Simulation summary

compound, symmetry, case, functional, result
W2MoGeSi5, Fmm2, +0.8% isotropic strain within the (001) plane, LDA, largest Ge–ligand distance in the first coordination shell 2.659 Å; strain component in the direction normal to (001) -0.288 %
Ge2Bi2SeSTe3, Cm, under 4 GPa, PBEsol, largest Ge–ligand distance in the first coordination shell 3.030 Å; volumetric strain -8.572 %